First-principles data

We ran HISS on oxygen vacancy near the GeO<sub>2</sub>/Ge(001) interface (1.5 Å deep in the a-GeO<sub>2</sub> layer measured from interface 1, bonded to 2 Ge) (remark: one site in one model; shallow levels aren't counted) and found that its stable charge across the gap of Ge is 0.00 e.
When a Ge dangling bond (backed by two Ge and one O) with P in place of the Ge near the interface of SiO2 on Ge(001) (depth in Ge = 0.6 Å, relative to interface 1) is calculated with HISS (remark: one site in one model; shallow levels aren't counted), the stable charge across the gap of Ge is 0.00 e.